Computed values

r2SCAN on HSE06 geometries predicts that the Ti(Ga)-V(Ga) associate in monoclinic gallium oxide (charge +1, spin 1/2, on the Ga site with 4 O at a mean 1.84 Å and the Ga site with 4 O at a mean 1.84 Å, about C2 symmetry, nucleus: Ga with 6 O at 1.92 to 2.10 Å, 1.99 Å from the atom with the most spin, mean of 4 alike) (remark: the ground state is unsure; may be spin-contaminated; the isotropic part lacks core polarization; in a test radical the isotropic part was over 25% off the all-electron value) has a Fermi contact term for ⁶⁹Ga of -86.0 MHz and a ⁶⁹Ga anisotropic hyperfine parameter b (A∥ = a + 2b) of -0.88 MHz. PBEsol on HSE06 geometries predicts that the Ge(Ga)-Li(Ga) associate in gallium nitride (GaN) (charge 0, spin 1/2, about Cs symmetry, nucleus: Ga with 4 N at 1.94 to 1.96 Å, 4.36 Å from the atom with the most spin, mean of 2 alike) (remark: the isotropic part lacks core polarization) has a Fermi contact term for ⁶⁹Ga of -7.71 MHz and a ⁶⁹Ga anisotropic hyperfine parameter b (A∥ = a + 2b) of 0.96 MHz.